First-principles data

At the DFT (LDA) level, TiNb3Re2B4 (space group Amm2) shows a modulus of rigidity (G) of 211 GPa and an E of 517 GPa.
According to hybrid DFT (HSE06), Cu2HgSiO4 (space group Pmn21) has a total magnetic moment per atom of 0.00 μ_B/atom.
At the DFT (r2SCAN) level, Nb14Al6BC7 (space group P63/m) shows a ΔE_f of -0.51 eV atom⁻¹.
According to DFT (r2SCAN), CsSc3Te4(0001) (space group R-3m) has a work function of 1.69 eV.